formula; space group; method; result
BaAg3Sb2; P-3m1; r2SCAN+rVV10; "field gradient Vzz (Ba) -0.91 ×10²¹ V/m²; field gradient's asymmetry (Ba) 0.00; quadrupole coupling size (Ba) 5.17 MHz; highest NQR line (Ba) 2.59 MHz; field gradient Vzz (Sb) -4.61 ×10²¹ V/m²; field gradient's asymmetry (Sb) 0.00"
TlBaO₂Br; Cmcm, no. 63; r2SCAN; "field gradient Vzz (Tl) -83.7 ×10²¹ V/m²; field gradient's asymmetry (Tl) 0.03; field gradient Vzz (Ba) 12.7 ×10²¹ V/m²; field gradient's asymmetry (Ba) 0.25; quadrupole coupling size (Ba) 72.4 MHz; highest NQR line (Ba) 36.6 MHz"
Cs3Cd4F12; Im-3m; r2SCAN; "field gradient Vzz (Cs) 0.96 ×10²¹ V/m²; field gradient's asymmetry (Cs) 0.00; quadrupole coupling size (Cs) 0.080 MHz; highest NQR line (Cs) 0.017 MHz; field gradient Vzz (Cd) 1.06 ×10²¹ V/m²; field gradient's asymmetry (Cd) 0.00"
CsTiF₄; P4/nmm, no. 129; r2SCAN+U; "field gradient Vzz (Ti) 2.29 ×10²¹ V/m²; field gradient's asymmetry (Ti) 0.03; quadrupole coupling size (Ti) 13.7 MHz; highest NQR line (Ti) 2.93 MHz"
CrRh₂; Cmcm, no. 63; r2SCAN; "field gradient Vzz (Cr) 1.05 ×10²¹ V/m²; field gradient's asymmetry (Cr) 0.73; quadrupole coupling size (Cr) 3.80 MHz; highest NQR line (Cr) 2.06 MHz"
Na3FeB4O9; P21/m; r2SCAN+U; "field gradient Vzz (Fe) -2.52 ×10²¹ V/m²; field gradient's asymmetry (Fe) 0.73"
Rh5Zn2SiB2; P4/mbm; r2SCAN; "field gradient Vzz (Zn) 2.61 ×10²¹ V/m²; field gradient's asymmetry (Zn) 0.70; quadrupole coupling size (Zn) 7.70 MHz; highest NQR line (Zn) 2.14 MHz; field gradient Vzz (Si) 3.22 ×10²¹ V/m²; field gradient's asymmetry (Si) 0.00"
VCr3Ni12; P4/mmm; r2SCAN; "field gradient Vzz (V) -0.24 ×10²¹ V/m²; field gradient's asymmetry (V) 0.00; quadrupole coupling size (V) 0.308 MHz; highest NQR line (V) 0.066 MHz"
Ti₅Rh₆Pd; Immm, no. 71; r2SCAN; "field gradient Vzz (Pd) 2.75 ×10²¹ V/m²; field gradient's asymmetry (Pd) 0.89; quadrupole coupling size (Pd) 43.9 MHz; highest NQR line (Pd) 11.8 MHz"
Hf₂FeAl; P4/mmm, no. 123; r2SCAN; "field gradient Vzz (Al) -0.89 ×10²¹ V/m²; field gradient's asymmetry (Al) 0.00; quadrupole coupling size (Al) 3.14 MHz; highest NQR line (Al) 0.942 MHz"
LaRh₃C; Pm-3m, no. 221; r2SCAN; "field gradient Vzz (La) 0.00 ×10²¹ V/m²; field gradient Vzz (Rh) -1.54 ×10²¹ V/m²; field gradient's asymmetry (Rh) 0.00; field gradient Vzz (C) 0.00 ×10²¹ V/m²"
Nb₂MnIr₅; Amm2, no. 38; r2SCAN; "field gradient Vzz (Mn) -1.63 ×10²¹ V/m²; field gradient's asymmetry (Mn) 0.02; quadrupole coupling size (Mn) 13.0 MHz; highest NQR line (Mn) 3.89 MHz"
Pt₉In₂Ga; P4/mmm, no. 123; r2SCAN; "field gradient Vzz (In) 0.77 ×10²¹ V/m²; field gradient's asymmetry (In) 0.00; quadrupole coupling size (In) 14.4 MHz; highest NQR line (In) 2.40 MHz; field gradient Vzz (Ga) -0.79 ×10²¹ V/m²; field gradient's asymmetry (Ga) 0.00"
Mg₂Ni₂PtZn₅; P4/mbm, no. 127; r2SCAN; "field gradient Vzz (Mg) -2.47 ×10²¹ V/m²; field gradient's asymmetry (Mg) 0.49; quadrupole coupling size (Mg) 11.9 MHz; highest NQR line (Mg) 3.42 MHz; field gradient Vzz (Ni) -1.09 ×10²¹ V/m²; field gradient's asymmetry (Ni) 0.40"
NdMnSi; P4/nmm, no. 129; r2SCAN; "field gradient Vzz (Mn) -0.46 ×10²¹ V/m²; field gradient's asymmetry (Mn) 0.00; quadrupole coupling size (Mn) 3.69 MHz; highest NQR line (Mn) 1.11 MHz; field gradient Vzz (Si) 0.99 ×10²¹ V/m²; field gradient's asymmetry (Si) 0.11"
SeS (selenium monosulfide); Fddd, no. 70; r2SCAN+rVV10; "field gradient Vzz (Se) -62.4 ×10²¹ V/m²; field gradient's asymmetry (Se) 0.48; field gradient Vzz (S) -25.2 ×10²¹ V/m²; field gradient's asymmetry (S) 0.61; quadrupole coupling size (S) 42.3 MHz; highest NQR line (S) 22.4 MHz"